Q: What does r²SCAN+rVV10 give for the ligand transfer F* + Si(CH3)3(NMe2) → NMe2* + SiF(CH3)3, which hands NMe2 to a top Ga atom (originally bonded to 3 F and 2 O) on fluorinated β-Ga2O3(010) with 11.6 F/nm² (periodic surface cell, 1.37 nm² in area) (remark: the surface is metastable, as it has a lower form)?
A: The Bader charge of the reacting F atom in the activated complex is -0.85 e, the Bader charge of the reacting Si atom in the activated complex is 2.98 e and the Bader charge of the reacting N atom in the activated complex is -1.17 e.

Q: What does r²SCAN+rVV10 give for the ligand transfer F* + TaCl5 → Cl* + TaFCl4, which hands Cl to a top Zn atom (originally bonded to 4 F and 1 O) on fluorinated wz-ZnO(10-10), 11.9 F nm⁻² (periodic surface cell, 1.34 nm² in area) (remark: the surface is metastable, as it has a lower form)?
A: The Bader charge of the reacting F atom in the activated complex is -0.70 e, the Bader charge of the reacting Ta atom in the activated complex is 2.70 e and the Bader charge of the reacting Cl atom in the activated complex is -0.60 e.